{"compound": "clean (110)-oriented tungsten surface", "system": "one impact of a neutral 25 eV Ar atom, incident along the normal, on a line that passes 1.57 Å from W at the top and 1.69 Å from W at the top, slab at 0 K, depths below the host's highest atom, negative above it", "method": "r2SCAN molecular dynamics", "remark": "one trajectory, not a mean", "potential energy gain after 1.2 fs [eV]": -0.03, "potential energy gain after 7.1 fs [eV]": 0.05, "potential energy gain after 13 fs [eV]": 0.47, "potential energy gain after 19.1 fs [eV]": 1.82, "potential energy gain after 25.4 fs [eV]": 5.57, "potential energy gain after 33 fs [eV]": 15.64}
{"compound": "clean (111)-oriented platinum surface", "system": "one impact of a neutral 4 eV Xe atom, incident at 45° from the normal, on a line that passes 1.84 Å from Pt at the top and 1.91 Å from Pt at the top, slab at 0 K, depths below the host's highest atom, negative above it", "method": "r2SCAN molecular dynamics", "remark": "one trajectory, not a mean", "potential energy gain after 502.7 fs [eV]": 0.59}
{"compound": "H-covered Si(111) (one H on each first-layer Si) after incorporating 2.6 HCl units per nm² of surface", "system": "recoil ejection of Cl from the surface, kick along the outward normal to the Cl atom, which has 1 Cl-Si bond to the surface and is outermost, 1.15 nm² cell at 0 K, one trajectory after a recoil of 3.997 eV", "method": "r2SCAN molecular dynamics", "potential energy gain after 281.07 fs [eV]": 3.30}
{"compound": "HfO2(-111) (monoclinic, clean surface)", "system": "one impact of a neutral 25 eV Ar atom, incident along the normal, aimed at a point 0.1 Å from the highest Hf atom, on a line that passes 1.69 Å from O at the top and 0.10 Å from Hf 0.9 Å below the top, slab at 0 K, depths below the host's highest atom, negative above it", "method": "r2SCAN molecular dynamics", "remark": "one trajectory, not a mean", "potential energy gain after 1.2 fs [eV]": -0.02, "potential energy gain after 7.1 fs [eV]": -0.04, "potential energy gain after 13 fs [eV]": 0.05, "potential energy gain after 19 fs [eV]": 0.95, "potential energy gain after 25.2 fs [eV]": 8.05, "potential energy gain after 31.1 fs [eV]": 20.63}